DFT results

When the reaction HfCl4 → HfCl3* + Cl* at a full inhibitor layer of butanal (bound by butanal → C4H7O* + H*; 3.8 per nm²), less one molecule per cell, on clean TiSi₂(001) with the C54 structure (1.57 nm² cell, gas at 10 Pa) is calculated with transition-state theory on r²SCAN+rVV10 (remark: not checked against measurements; other bonds change too; the inhibitors move aside, over an unknown barrier; the product can fall back, so it assumes a further step that takes 1 s; the slab has a lower form; with estimated vibrations), the log10 of the net rate per site in s⁻¹, ignoring competing reactions (150 °C) is 4.1, the log10 of the net rate per site in s⁻¹, ignoring competing reactions (250 °C) is 3.8 and the log10 of the net rate per site in s⁻¹, ignoring competing reactions (350 °C) is 2.8.
We ran HSE06 on Sn_Ga-F complex near the a-Al₂O₃/a-InGaZnO₄ interface (0.6 Å into the amorphous InGaZnO4 from interface 1) (remark: one site in one model; includes a wider rearrangement of the stack; this method missed its lab check) and found that its transition level above valence band of amorphous InGaZnO4 (+2/0) is 1.07 eV.
When the surface reaction BHBr_ads → BH_ads + Br_ads on single-crystal Mo(321) is calculated with optB88-vdW//rev-vdW-DF2 (remark: not checked against measurements), the reaction energy (each species adsorbed separately) is -1.69 eV.
When the neon–bismuth neutral-atom pair in isolation (lowest electronic state found, relative to the separate atoms) is calculated with scalar-relativistic LDA (remark: not checked against measurements), the interaction energy (0.25 Å apart) is 7981.4 eV, the interaction energy (0.3 Å apart) is 5141.6 eV, the interaction energy (0.35 Å apart) is 3478.2 eV, the interaction energy (0.4 Å apart) is 2443.4 eV, the interaction energy (0.45 Å apart) is 1757.8 eV and the interaction energy (0.5 Å apart) is 1284.6 eV.
When Au/Cu(100), single adatom at a close-packed step is calculated with PBEsol, the energy at the step's foot relative to the terrace is -0.361 eV.
We ran one-shot HSE06 on r²SCAN+rVV10 orbitals and geometries on a free-standing (001) slab of tetragonal (P42/nmc) Hf₀.₅Zr₀.₅O₂ with 6 cation layers (indexed on a 3.6 × 3.6 × 5.2 Å cell, Hf and Zr in alternate planes, 2×1 cell, bare) (remark: not checked against measurements; it may have no barrier to the lower form; only metastable) and found that its surface energy (mean of both faces) is 1.30 J/m² and its energy relative to the bulk monoclinic (P21/c) phase is 471.4 meV per cation.
When a freestanding polar orthorhombic (Pmn2_1) HfO₂ (101) slab with 6 cation layers (indexed on a 3.4 × 5.1 × 3.8 Å cell, with 1 × (OH⁻ added on the positive face and H⁺ added on the negative face) per 26 Å² cell, faces named by its polarization as cut) is calculated with r²SCAN+rVV10 (remark: not checked against measurements; the film left that phase as it relaxed, and what it became depends on the search), the excess energy per surface area (mean of both faces, relative to the crystal and free H2O at 0 K) is 1.544 J/m² and the energy relative to the bulk monoclinic (P21/c) phase and free H2O at 0 K is 529.8 meV per cation.
We ran HSE06//r²SCAN+rVV10 on the β-Si₃N₄(0001) surface bearing 6.0 NH₂ and 6.0 NH per nm², with 0.7 HCl per nm² adsorbed (1.50 nm² cell) and found that its highest occupied level of the slab (relative to vacuum) is -5.68 eV and its lowest unoccupied level of the slab (relative to vacuum) is -1.04 eV.
We ran HSE06 on the (Hᵢ–As_Si) defect complex in quartz (silica) in P3₂21 (in its lowest form at each charge) (remark: not checked against measurements) and found that its lowest principal value of the elastic dipole (positive if it expands the crystal) (charge 0) is 0.0 eV, its middle principal value of the elastic dipole (positive if it expands the crystal) (charge 0) is 4.1 eV and its highest principal value of the elastic dipole (positive if it expands the crystal) (charge 0) is 10.3 eV.
We ran LC-ωPBE-D3(BJ)/SMD//B3LYP-D4 on aqueous Ge-O scission with HF₂⁻ as the etching species (Ge(OH)F₂-OGe(OH)₃ cluster for GeO₂) (3 further explicit waters, etchant at 1 mol/L, associative path) (remark: this method missed its lab check) and found that its Gibbs energy of the third intermediate relative to the separated reactants (adduct, 25 °C) is -39.6 kJ/mol, its Gibbs energy of the fourth transition state relative to the separated reactants (Ge-O breaks, 25 °C) is -18.9 kJ/mol and its Gibbs energy of the product complex relative to the separated reactants (25 °C) is -48.5 kJ/mol.
When HfO₂:(Ta,N) in the polar Pca2₁ phase, 12.5% cation-site Ta and 6.25% anion-site N (stress-free, one quasi-random Hf28Ta4O60N4 cell, uniform polarization reversal with the polar and spacer layers swapping roles) is calculated with r²SCAN+rVV10 (remark: not checked against measurements), the switching barrier is 93.6 meV per formula unit, the energy of the reversed state relative to the start, with the dopants left in place is 38.6 meV per formula unit and the spontaneous polarization (half the charge switched along c) is 56.5 μC/cm².
When the reaction GaCl3(g) → GaCl2* + Cl* (dissociative adsorption) at the two atoms of one dimer (bare Ge and bare Ge) on otherwise Cl-covered Ge(001)-2×1 (2.56 nm² cell) is calculated with HSE06-D3(BJ)//r²SCAN+rVV10 (remark: not checked against measurements), the reaction energy (from the separated reactants to the product) is -1.88 eV.
When the antiphase boundary on (110) in RhAl in Pm-3m (with a shift of 1/2[1-11], after sliding sideways from the ideal structure, under 3% tensile strain along the plane's normal, counting the work against that constant stress) is calculated with PBEsol on r²SCAN geometries (remark: the same calculation in r2SCAN missed its lab check), the fault energy is 485 mJ/m².
When lithium- and boron-codoped wurtzite ZnO, with 4.17% and 4.17% of cation sites occupied, respectively (stress-free, one quasi-random Zn44Li2B2O48 cell, single domain) is calculated with HSE06 (remark: not checked against measurements), the elastic constant C11 is 207 GPa, the elastic constant C12 is 114 GPa, the elastic constant C13 is 98 GPa, the elastic constant C33 is 216 GPa and the elastic constant C44 is 44 GPa.
We ran r2SCAN on H_P in zinc blende gallium phosphide (neutral, H relaxed off the site, like an interstitial beside a vacancy) and found that its displacement of H from the lattice site is 1.23 Å.
We ran r2SCAN on an O atom (bonded to 2 In and 2 Zn; 3.58 Å from the defect) at an O vacancy (charge 0; the missing O was bonded to 1 In and 3 Zn; nearest metals Zn at 1.7 Å, In at 1.9 Å, Zn at 1.9 Å, Zn at 2.2 Å and Zn at 3.0 Å) in amorphous In-Zn oxide (In:Zn = 1:3) (remark: such values missed their lab check; a learned potential made the glass; it may ionize in a larger cell; the sign means little, as η is near 1) and found that its quadrupole coupling C_Q of ¹⁷O is 3.70 MHz and its field-gradient asymmetry η is 0.97.
We ran ωB97M-V//ωB97X-D3(BJ) on SiH₂⁻ formation from gaseous SiH₂(OH₂) by electron-induced dipolar dissociation with loss of H₂O⁺ (remark: not checked against measurements) and found that its thermochemical threshold energy at 0 K is 12.08 eV.
When *CHCC(C)CHCHC + *O → *CCHCHC(C)CC + *OH on Ir(211) is calculated with harmonic transition-state theory on r²SCAN+rVV10//rev-vdW-DF2 (remark: the same calculation in rev-vdW-DF2 missed its lab check on barriers), the log10 of the forward rate constant in s⁻¹ (200 °C, per site at unit coverages) is -3.2, the log10 of the forward rate constant in s⁻¹ (300 °C, per site at unit coverages) is -0.4, the log10 of the forward rate constant in s⁻¹ (400 °C, per site at unit coverages) is 1.6 and the log10 of the backward rate constant in s⁻¹ (300 °C, per site at unit coverages) is 1.3.
We ran r²SCAN+rVV10//rev-vdW-DF2 on SiHF₂ on Co/Si-terminated CoSi₂(110) (remark: the same calculation in rev-vdW-DF2 missed its lab check) and found that its formation energy (against HF(g), SiH4(g) and H2(g)) is -3.73 eV.
When a Zn atom (bonded to 5 O; to 6 O without the defect; 3.30 Å from the defect) at an O vacancy (charge +2; the missing O was bonded to 1 In and 3 Zn; nearest metals Zn at 2.0 Å, Zn at 2.3 Å, In at 2.4 Å, Zn at 2.6 Å and Zn at 3.3 Å) in amorphous In-Ga-Zn-O (In:Ga:Zn = 1:1:4) is calculated with HSE06 on r²SCAN geometries (remark: such values missed their lab check; a learned potential made the glass), the quadrupole coupling C_Q of ⁶⁷Zn is 16.8 MHz.
We ran PBEsol on r²SCAN+rVV10 geometries on the TiB₂(0001)/w-GaN(0001)/TiB₂(0001) junction in short circuit with B termination of both electrodes (8 cation planes thick, AlB2-type TiB2 strained to fit the film, abrupt single-domain model) (remark: not checked against measurements; the electrode is strained by up to 5.2%; carriers spilled into the film in r2SCAN+rVV10, so barriers and fields reflect a pinned band edge, not the interface) and found that its out-of-plane electric field in the film (negative if it opposes the polarization) is 7.3 MV/cm.
When the reaction Br(g) → Br(surface) on Br-covered Ag(100) at a coverage of 6.0 Br atoms/nm², starting from the clean surface (1.33 nm² cell) is calculated with RPBE//r²SCAN+rVV10 (remark: r2SCAN+rVV10 missed its lab check), the mean reaction energy (from zero up to this coverage) is -2.31 eV.
When an O atom (of a hydroxyl; neighbours Ga at 1.93 Å (which has 5 O), In at 2.33 Å (4 O); H at 0.975 Å; 0.98 Å from the defect) at interstitial H (charge -1; as a hydroxyl; nearest metals Ga at 2.5 Å, Ga at 2.6 Å, Zn at 2.6 Å, In at 2.8 Å and Ga at 2.8 Å) in amorphous In-Ga-Zn-O (In:Ga:Zn = 1:2:1) is calculated with LAK ΔSCF on r²SCAN geometries (remark: a learned potential made the glass; it may ionize in a larger cell; metals trap two of the electrons, and in HSE06 such forms are almost never as stable as charge +1; without the cell's charged background, about 0.2 eV higher per unit of positive charge), the core-level O 1s binding-energy shift (relative to its element's mean in the defect-free film) is 0.05 eV.
We ran scalar-relativistic r²SCAN on the ruthenium–indium neutral-atom pair in isolation (lowest electronic state found, positive if the In end is positive) and found that its dipole moment (2.4 Å apart) is -0.74 D.